CaMnSb2 (P4/nmm) by PBEsol (remark: not the ground state; doubtful: it relaxed to a cell whose proportions differ from the given one's by over 8%) → mean density of states in a window of roughly ±0.4 eV centred on E_F 0.695 states/eV per atom, spin polarization near E_F -8.99 %, largest atomic spin magnetic moment 3.212 Bohr magnetons
ScPd2Pb (Fm-3m), neutral Sc-on-Pd antisite, 32-atom cell by rMS-RPBEl → mean density of states in a window of roughly ±0.4 eV centred on E_F 0.465 states/eV per atom
SrNi12B6 (R-3m) by r²SCAN → mean density of states in a window of roughly ±0.4 eV centred on E_F 0.491 states/eV per atom
MoPtNi4 (F-43m), neutral Mo-on-Ni antisite, 24-atom cell by r²SCAN → mean density of states in a window of roughly ±0.4 eV centred on E_F 0.922 states/eV per atom
tetragonal V4W5 (I4/mmm, no. 139), neutral vanadium-on-W antisite defect (14-fold site), 27-atom cell by r²SCAN+SOC → mean density of states in a window of roughly ±0.4 eV centred on E_F 0.889 states/eV per atom
cubic Fe16Al15Pt (Fm-3m, no. 225) by PBEsol → mean density of states in a window of roughly ±0.4 eV centred on E_F 1.182 states/eV per atom, spin polarization near E_F -47.92 %, largest atomic spin magnetic moment 0.831 Bohr magnetons
trigonal Pt3Ni2CuAl9 (P3m1, no. 156), Ga atom occupying a Pt lattice site (Ga_Pt) (site 1 of 3), 1 in 9 by PBEsol → mean density of states in a window of roughly ±0.4 eV centred on E_F 0.205 states/eV per atom
Mg14YMn (P-6m2), neutral Mg vacancy (next to 10 Mg and 2 Y), 32-atom cell by r²SCAN → mean density of states in a window of roughly ±0.4 eV centred on E_F 0.500 states/eV per atom, spin polarization near E_F -7.26 %, total spin moment per cell 8.97 Bohr magnetons, largest atomic spin magnetic moment 4.140 Bohr magnetons
La2Ni4AgP3 (P-4m2) by r²SCAN → mean density of states in a window of roughly ±0.4 eV centred on E_F 0.543 states/eV per atom
orthorhombic WAlO4 (Cmmm, no. 65), Zr atom occupying a W lattice site (Zr_W), 1 in 4 by r²SCAN (remark: doubtful: the cells may differ in a second way, such as a distortion that only some of them made, so their differences needn't come from the stated change) → mean density of states in a window of roughly ±0.4 eV centred on E_F 0.004 states/eV per atom
WC-type NbN (P-6m2), Ru substituting for Nb, 1 in 18 by AM05 → mean density of states in a window of roughly ±0.4 eV centred on E_F 0.185 states/eV per atom
monoclinic Ni3Si4 (C2/m, no. 12) by revTPSS → mean density of states in a window of roughly ±0.4 eV centred on E_F 0.322 states/eV per atom
perovskite Ti3AlC, Nb atom occupying an Al lattice site (Nb_Al), 25% Nb by PBEsol → mean density of states in a window of roughly ±0.4 eV centred on E_F 0.781 states/eV per atom
L10 TiAl by SG4 → mean density of states in a window of roughly ±0.4 eV centred on E_F 0.904 states/eV per atom
hexagonal Nb3S4 (P6_3/m, no. 176) by optB88-vdW → mean density of states in a window of roughly ±0.4 eV centred on E_F 0.445 states/eV per atom
Ge6Si3C (Cm), Sn substituting for Ge (site 3 of 6), 1 in 18 by r²SCAN+SOC → mean density of states in a window of roughly ±0.4 eV centred on E_F 0.058 states/eV per atom
tetragonal VPd5Au2 (I4/mmm, no. 139), neutral Pd-on-vanadium antisite defect (Pd_V), 32-atom cell by r²SCAN+D3(BJ) (remark: doubtful: a missing or small moment may come from starting with too little spin, or none) → mean density of states in a window of roughly ±0.4 eV centred on E_F 0.814 states/eV per atom
tetragonal YRhAu2 (P4/mmm, no. 123) by r²SCAN → mean density of states in a window of roughly ±0.4 eV centred on E_F 0.178 states/eV per atom
orthorhombic Ir21AlCd2 (Immm, no. 71) by LDA+SOC → mean density of states in a window of roughly ±0.4 eV centred on E_F 0.899 states/eV per atom
AuAs2F12 (P-1) by LDA → mean density of states in a window of roughly ±0.4 eV centred on E_F 0.181 states/eV per atom
cubic TiFeIrIn (F-43m, no. 216), Ni atom occupying an Ir lattice site (Ni_Ir), 1 in 8 by r²SCAN → mean density of states in a window of roughly ±0.4 eV centred on E_F 0.757 states/eV per atom, spin polarization near E_F -28.59 %, total spin moment per cell 13.87 Bohr magnetons, largest atomic spin magnetic moment 2.481 Bohr magnetons
Nb3Mn5Co3Al (P3m1), neutral Mn vacancy (next to 3 Co and 3 Mn), 36-atom cell by r²SCAN → mean density of states in a window of roughly ±0.4 eV centred on E_F 1.135 states/eV per atom
hexagonal BaMoO3 (P6_3/mmc, no. 194) by r²SCAN → mean density of states in a window of roughly ±0.4 eV centred on E_F 0.368 states/eV per atom
L10 VRh, Mo atom occupying a vanadium lattice site (Mo_V), 1 in 16 by PBEsol → mean density of states in a window of roughly ±0.4 eV centred on E_F 1.046 states/eV per atom